Calculated properties

HfPtZn [Cmcm, orthorhombic] by HSE03 → lowest optical-branch frequency at the BZ center (negative for an imaginary mode) 63.57 cm⁻¹
YGaO3 [Pcca, orthorhombic] by r2SCAN+D3(BJ)-ATM → computed bandgap energy 4.27 eV
Hf2TaNbC4 [Pmm2, orthorhombic] by MACE-MPA-0 (machine-learned potential) (remark: without LO-TO splitting) → highest phonon wavenumber at q = 0 (without LO–TO splitting) 656 cm⁻¹
Ti4GeSi7 [P4mm] by MS-PBEl → formation energy per atom -0.28 eV/atom